First-principles data

Crystal & Symmetry & Case & Method & Average volume per atom [Å^3/atom] \\
\hline
intermetallic TiCu$_{3}$Ga$_{4}$ & #123 & - & r²SCAN & 13.9 \\
intermetallic Rh$_{2}$PdZn$_{3}$ & #123 & pressure: 4 GPa & r²SCAN & 13.2 \\
intermetallic VWIrNi & #47 & - & PET-OMat-S (machine-learned potential) & 13.6 \\
Pb$_{4}$MgTeSe$_{4}$ & #87 & - & r²SCAN & 29.0 \\